{"compound": "cubic diamond (carbon)", "system": "point defect Pt_i", "method": "r2SCAN meta-GGA", "remark": "this charge state isn't settled", "distance from the Pt atom to its nearest neighbour, C (charge -2) [Å]": 1.84}